First-principles data

formula	system	theory	remark	transition level above valence band of amorphous ZrO2 (0/-1) [eV]	transition level below conduction band of amorphous ZrO2 (0/-1) [eV]	transition level above valence band of amorphous Al2O3 (0/-1) [eV]	transition level below conduction band of amorphous Al2O3 (0/-1) [eV]
near-interfacial O_i defect in an a-ZrO₂/a-Al₂O₃ stack	4.4 Å into the amorphous ZrO2 from interface 2, bonded to 2 O + 1 Zr at charge +2, bonded to 3 Zr at charge -2	HSE	one site in one model; a metastable level; this method missed its lab check	2.03	3.04	1.65	3.79